{"formula": "clean W(110) vs. a-Si3N4 bearing 4.3 NH2/nm² and 4.3 NH/nm²", "case": "initial uptake of tetrakis(ethylmethylamido)hafnium after the inhibitor aniline (100 Pa; a layer with a one-molecule gap in each cell wherever it stays), precursor at 10 Pa", "xc": "transition-state theory on optB88-vdW//r2SCAN+rVV10 (no better than guessing on published processes)", "remark": "r2SCAN+rVV10 missed its lab check on sticking probabilities; first steps on ideal surfaces, not a film's selectivity; one patch of a glass that a learned potential made; the slab has a lower form; this approach missed its lab check on selectivity; uptake on W(110) may be too high", "decadic logarithm of the uptake rate ratio r(W(110))/r(Si3N4) at 150 °C": 0.0, "decadic logarithm of the uptake rate ratio r(W(110))/r(Si3N4) at 250 °C": 0.3, "decadic logarithm of the uptake rate ratio r(W(110))/r(Si3N4) at 350 °C": 1.1}